First-principles data

r2SCAN run on Ba3 Bi2 O9 Te1 (101̄0) [P3̄c1, No. 165], O-terminated, with BaBi beneath, from the bulk band edges finished: electron affinity = 1.7 eV